[rev-vdW-DF2] tetragonal GeSnO₂ in P4mm, #99: volume per atom = 16.0 A^3/atom